Calculated properties

r²SCAN+rVV10 run on GST-124 (110) surface (Pbam), top layer Sb, then 2 Te finished: surface energy = 0.2 J/m2
r²SCAN+rVV10 run on C8H12Li2N2O13 (100) surface (P21/m), top layer 2 H, then H2O4 finished: surface energy = 0.4 J/m2
r2SCAN run on LiNb10O18 (P21/c), (010) surface, ending in half a plane of O over Nb, 2 Nb, 2 Nb, LiO8, 2 Nb, 2 Nb, Nb, 10 O and Nb finished: surface energy = 1.3 J/m2
r²SCAN+rVV10 run on Bi4O3Sr10 (103) surface (I4/mmm), top layer a half layer of Sr, then SrO finished: surface energy = 0.5 J/m2
r2SCAN run on MgO4ZnZr (101) surface (Imma), top layer a half layer of Mg, then Zn finished: surface energy = 1.1 J/m2
r2SCAN run on AgSrZn (110) surface (Imm2), top layer a half layer of Sr, then Ag finished: surface energy = 0.8 J/m2
r2SCAN run on Sr6Zn2N (P21/c), (010) surface, ending in Sr over Sr and Zn finished: surface energy = 0.5 J/m2
r2SCAN run on CoLaSb2 (100) surface (P4/nmm), top layer CoLaSb2, then CoLaSb2 finished: surface energy = 0.9 J/m2
r2SCAN run on Al2Tm3 (101) surface (P42/mnm), top layer Tm, then Al finished: surface energy = 1.2 J/m2
r²SCAN+rVV10 run on PbCl2-type BaBrCl (Pnma), (001) surface, ending in Cl over Ba finished: surface energy = 0.3 J/m2
r2SCAN run on AuMg3 (0001) surface (P63/mmc), top layer Mg, then MgAu finished: surface energy = 0.9 J/m2
r2SCAN run on Mo2O6V (001) surface (P42/mnm), top layer a half layer of VO2, then Mo finished: surface energy = 1.6 J/m2